Calculated properties

Al1 Fe2 Ho1 in P6₃/mmc
functional: r2SCAN, with independent particles
extinction coefficient k of the film at 365 nm: 2.45
Re(ñ) of the film at 365 nm: 1.94

Cu4 Si2 Y1 in Cmmm
functional: r2SCAN, with independent particles
extinction coefficient k of the film at 365 nm: 2.39
Re(ñ) of the film at 365 nm: 2.35

ZrTa2N in I4/mmm
functional: r2SCAN, with independent particles
extinction coefficient k of the film at 365 nm: 2.31
Re(ñ) of the film at 365 nm: 2.67

Ag5 Hg2 Mg1 in Pbam
functional: r2SCAN+rVV10, with independent particles
extinction coefficient k of the film at 365 nm: 2.27
Re(ñ) of the film at 365 nm: 0.82